Calculated properties

bare RuO2(110), ordered monolayer of the carboxylic acid C19H38O2 (R-COOH → RCOO* + H*, R = octadecyl, H* on a surface anion); BEEF-vdW on rev-vdW-DF2 geometries (remark: not checked against measurements; r2SCAN+rVV10's magnetism here may be an artefact; a small difference, which magnifies errors; at one density or more, not every molecule is bonded to the surface; at one density or more, protons moved, so the layer isn't quite the equation's product; at one density or more, without spin, though the layer may be magnetic); reaction energy ΔE$_{r}$ per molecule inserted into the monolayer (from 3.40 to 5.10 molecules/nm², negative if downhill): 0.0 eV
adsorbate-free Ni(111) surface, ordered monolayer of the carboxylic acid C7H5F9O2 (R-COOH → RCOO* + ½ H2, R = 1H,1H,2H,2H-perfluorohexyl); r2SCAN+rVV10 on rev-vdW-DF2 geometries (remark: not checked against measurements; a small difference, which magnifies errors); reaction energy ΔE$_{r}$ per molecule inserted into the monolayer (from 2.40 to 2.75 molecules/nm², negative if downhill): -1.1 eV; reaction energy ΔE$_{r}$ per molecule inserted into the monolayer (from 2.75 to 3.21 molecules/nm², negative if downhill): -1.8 eV
bare wurtzite ZnO(10-10), ordered monolayer of the carboxylic acid C12H24O2 (R-COOH → RCOO* + H*, R = undecyl, H* on a surface anion); optB88-vdW on rev-vdW-DF2 geometries (remark: not checked against measurements; a small difference, which magnifies errors); reaction energy ΔE$_{r}$ per molecule inserted into the monolayer (from 2.98 to 3.98 molecules/nm², negative if downhill): -2.6 eV; reaction energy ΔE$_{r}$ per molecule inserted into the monolayer (from 3.98 to 4.47 molecules/nm², negative if downhill): -2.5 eV
α-Al$_{2}$O$_{3}$ (surface orientation (1$\bar{1}$02), no adsorbates), ordered monolayer of the thiol C10H5F17S (R-SH → RS* + H*, R = 1H,1H,2H,2H-perfluorodecyl, H* on a surface anion); BEEF-vdW on rev-vdW-DF2 geometries (remark: not checked against measurements; a small difference, which magnifies errors); reaction energy ΔE$_{r}$ per molecule inserted into the monolayer (from 2.05 to 2.74 molecules/nm², negative if downhill): -2.0 eV; reaction energy ΔE$_{r}$ per molecule inserted into the monolayer (from 2.74 to 3.08 molecules/nm², negative if downhill): -0.3 eV
α-quartz SiO2(10-10) with 7.6 vicinal silanols per nm², ordered monolayer of the silanetriol C10H7F17O3Si (O-H* + R-Si(OH)3 → O-Si(OH)2R* + H2O, R = 1H,1H,2H,2H-perfluorodecyl); BEEF-vdW on rev-vdW-DF2 geometries (remark: not checked against measurements; the silanes aren't cross-linked; a small difference, which magnifies errors); reaction energy ΔE$_{r}$ per molecule inserted into the monolayer (from 2.55 to 3.82 molecules/nm², negative if downhill): -1.0 eV
bare Cu(100), ordered monolayer of the carboxylic acid C13H23F3O2 (R-COOH → RCOO* + ½ H2, R = 12,12,12-trifluorododecyl); r2SCAN+rVV10 on rev-vdW-DF2 geometries (remark: not checked against measurements; a small difference, which magnifies errors); reaction energy ΔE$_{r}$ per molecule inserted into the monolayer (from 3.16 to 3.94 molecules/nm², negative if downhill): -2.5 eV; reaction energy ΔE$_{r}$ per molecule inserted into the monolayer (from 3.94 to 4.51 molecules/nm², negative if downhill): -1.5 eV
adsorbate-free Ti(0001) surface, ordered monolayer of the phosphonic acid C12H27O3P (R-PO(OH)2 → RPO3H* + ½ H2, R = dodecyl); optB88-vdW on rev-vdW-DF2 geometries (remark: not checked against measurements; r2SCAN+rVV10's magnetism here may be an artefact; a small difference, which magnifies errors; at one density or more, without spin, though the layer may be magnetic; at one density or more, a packing that reacted further is lower, so the layer may not last); reaction energy ΔE$_{r}$ per molecule inserted into the monolayer (from 3.85 to 4.49 molecules/nm², negative if downhill): -5.9 eV
Si(111), with one OH on each top Si atom, ordered monolayer of the silanetriol C10H7F17O3Si (O-H* + R-Si(OH)3 → O-Si(OH)2R* + H2O, R = 1H,1H,2H,2H-perfluorodecyl); optB88-vdW on rev-vdW-DF2 geometries (remark: not checked against measurements; the silanes aren't cross-linked; a small difference, which magnifies errors); reaction energy ΔE$_{r}$ per molecule inserted into the monolayer (from 2.23 to 2.61 molecules/nm², negative if downhill): -2.3 eV; reaction energy ΔE$_{r}$ per molecule inserted into the monolayer (from 2.61 to 3.13 molecules/nm², negative if downhill): -2.3 eV
hydroxylated monoclinic HfO2(-111), with 2.3 terminal OH and 2.3 bridging OH per nm², ordered monolayer of the silanetriol C12H28O3Si (O-H* + R-Si(OH)3 → O-Si(OH)2R* + H2O, R = dodecyl); rev-vdW-DF2 (remark: not checked against measurements; the silanes aren't cross-linked; a small difference, which magnifies errors; at one density or more, protons moved, so the layer isn't quite the equation's product; at one density or more, includes a rearrangement of the surface); reaction energy ΔE$_{r}$ per molecule inserted into the monolayer (from 2.29 to 4.58 molecules/nm², negative if downhill): -1.3 eV
clean β-Ga$_{2}$O$_{3}$(010), ordered monolayer of the thiol C8H18S (R-SH → RS* + H*, R = octyl, H* on a surface anion); BEEF-vdW on rev-vdW-DF2 geometries (remark: not checked against measurements; the uncoated surface has a lower, rebuilt form; a small difference, which magnifies errors); reaction energy ΔE$_{r}$ per molecule inserted into the monolayer (from 1.46 to 2.91 molecules/nm², negative if downhill): -1.9 eV; reaction energy ΔE$_{r}$ per molecule inserted into the monolayer (from 2.91 to 4.37 molecules/nm², negative if downhill): -0.9 eV
hexagonal La$_{2}$O$_{3}$, clean (0001) surface, ordered monolayer of the amine C10H6F17N (R-NH2 → RNH2*, R = 1H,1H,2H,2H-perfluorodecyl); optB88-vdW on rev-vdW-DF2 geometries (remark: not checked against measurements; a small difference, which magnifies errors); reaction energy ΔE$_{r}$ per molecule inserted into the monolayer (from 2.49 to 2.99 molecules/nm², negative if downhill): -2.6 eV; reaction energy ΔE$_{r}$ per molecule inserted into the monolayer (from 2.99 to 3.74 molecules/nm², negative if downhill): -1.8 eV
bare WC(0001), ending in W, ordered monolayer of the amine C4H11N (R-NH2 → RNH2*, R = butyl); BEEF-vdW on rev-vdW-DF2 geometries (remark: not checked against measurements; a small difference, which magnifies errors); reaction energy ΔE$_{r}$ per molecule inserted into the monolayer (from 3.90 to 4.55 molecules/nm², negative if downhill): -1.0 eV; reaction energy ΔE$_{r}$ per molecule inserted into the monolayer (from 4.55 to 5.47 molecules/nm², negative if downhill): -0.1 eV
clean rutile SnO$_{2}$(110), ordered monolayer of the thiol C12H23F3S (R-SH → RS* + H*, R = 12,12,12-trifluorododecyl, H* on a surface anion); r2SCAN+rVV10 on rev-vdW-DF2 geometries (remark: not checked against measurements; sensitive to the slab's thickness; a small difference, which magnifies errors); reaction energy ΔE$_{r}$ per molecule inserted into the monolayer (from 2.33 to 3.11 molecules/nm², negative if downhill): -2.6 eV; reaction energy ΔE$_{r}$ per molecule inserted into the monolayer (from 3.11 to 4.66 molecules/nm², negative if downhill): -0.8 eV
adsorbate-free Nb(110) surface, ordered monolayer of the thiol C12H26S (R-SH → RS* + ½ H2, R = dodecyl); optB88-vdW on rev-vdW-DF2 geometries (remark: not checked against measurements; a small difference, which magnifies errors); reaction energy ΔE$_{r}$ per molecule inserted into the monolayer (from 3.72 to 4.34 molecules/nm², negative if downhill): -4.2 eV; reaction energy ΔE$_{r}$ per molecule inserted into the monolayer (from 4.34 to 5.21 molecules/nm², negative if downhill): -3.0 eV
adsorbate-free Al(111) surface, ordered monolayer of the phosphonic acid C4H11O3P (R-PO(OH)2 → RPO3H* + ½ H2, R = butyl); optB88-vdW on rev-vdW-DF2 geometries (remark: not checked against measurements; a thicker slab binds a little more weakly; a small difference, which magnifies errors); reaction energy ΔE$_{r}$ per molecule inserted into the monolayer (from 3.63 to 4.15 molecules/nm², negative if downhill): -3.2 eV; reaction energy ΔE$_{r}$ per molecule inserted into the monolayer (from 4.15 to 4.84 molecules/nm², negative if downhill): -2.4 eV
bare Pd(111), ordered monolayer of the amine C8H19N (R-NH2 → RNH2*, R = octyl); BEEF-vdW on rev-vdW-DF2 geometries (remark: not checked against measurements; r2SCAN+rVV10's magnetism here may be an artefact; a small difference, which magnifies errors); reaction energy ΔE$_{r}$ per molecule inserted into the monolayer (from 3.81 to 4.36 molecules/nm², negative if downhill): -0.5 eV; reaction energy ΔE$_{r}$ per molecule inserted into the monolayer (from 4.36 to 5.09 molecules/nm², negative if downhill): 0.0 eV